According to DFT-LDA, L21 CeAu2In has a theoretical VBM–CBM gap of 0.0 eV.
According to LAK, BaLaTi2N5 in P4/mmm (+1.5% uniaxial strain along [001]) has a R(589 nm) of 19.33 %, a refractive index at 589 nm of 2.409, an extinction coefficient κ (λ = 589 nm) of 0.569, a refractive index at 193 nm of 1.988 and an extinction coefficient κ (λ = 193 nm) of 1.319.
According to M05, monoclinic Ge4Si5C3 in Pm, No. 6 (at a pressure of 12 GPa) has a theoretical minimum direct band gap of 0.553 eV.
According to GGA-PBEsol, LaTiNbO6 in P-31c (remark: without LO-TO splitting) has a top zone-centre optical mode of 723 1/cm.
At the r2SCAN+D3(BJ) level, monoclinic HfVSnS6 in Cm, No. 8 shows a magnetic moment per atom of 0.1 μB/atom.
According to GGA-PBEsol, cubic HfCu4Zn in F-43m, No. 216 has a ν_H of 0.299, a polycrystalline P-wave velocity of 4.904 km s⁻¹, a transverse elastic wave velocity in the polycrystal of 2.626 km s⁻¹ and a Debye temperature (elastic) of 369.3 K.
According to PBEsol+DMFT, tetragonal Ni5GaP in P4/mmm, No. 123 has a largest long-lived d-shell local moment in the paramagnetic state of 0.050 μB, a largest unscreened (instantaneous) d-shell local moment of 0.992 μB and an effective mass enhancement of 1.331.
According to r²SCAN, tetragonal CsCuBr2I in I4/mmm, No. 139 has a heat of formation of -1.1 eV per atom.
At the r²SCAN level, cubic TiCoCuNi in F-43m, No. 216 (using the TiCoCuAl cell parameters) (remark: doubtful) shows a largest on-site spin moment of 1.720 μB.
According to r²SCAN, half-Heusler ErPtSb has an electronic density of states near the Fermi level (within about 0.4 eV) of 1.403 states/eV per atom, a spin polarisation in the vicinity of the Fermi level of -95.10 % and a largest on-site spin moment of 2.877 μB.
At the TM level, L21 MnCo2Ge (-2% equibiaxial strain in (111)) shows an electronic density of states near the Fermi level (within about 0.2 eV) of 0.313 states/eV per atom, an average band velocity magnitude at E_F of 5.101 10⁵ m/s, a spin polarisation in the vicinity of the Fermi level of 99.28 % and a largest on-site spin moment of 2.987 μB. In experiments on unstrained MnCo2Ge (L21, Fm-3m), the ordered moment is 3.6 μB (for Mn).
At the HSE level, trigonal Mg6SeS2Te3 in P31m, No. 157 (+1% equibiaxial strain in (0001)) shows a theoretical minimum direct band gap of 2.494 eV, a direction-averaged hole mass m_h (harmonic mean) of 0.494 m₀, a total energy per atom referenced to zero strain of 1.309 meV/atom and an average in-plane normal stress (+ tensile, − compressive) of 0.740 GPa.